Simulation summary

Al1 Sb1 Se1 Zn1 [Pmm2]
functional: hybrid DFT (HSE06)
calculated smallest direct band-gap energy Eg,dir: 0.83 eV